First-principles data

A (001)-oriented surface of NaCl-type potassium bromide (13.1 Å thick) was studied in GW (G₀W₀@r²SCAN) (remark: doubtful), where its fraction of incident light absorbed by the unsupported film at 589 nm equals 0.000 % and its fraction of incident light absorbed by the unsupported film at 193 nm equals 0.000 %.
Within PBEsol, a slab cut parallel to the (110) plane of gallium(III) nitride (GaN) (approximately 8 Å thick, with Sc on the outermost Ga sites) is found to have a fraction of incident light absorbed by the unsupported film at 589 nm of 4.075 % and a fraction of incident light absorbed by the unsupported film at 193 nm of 18.95 %.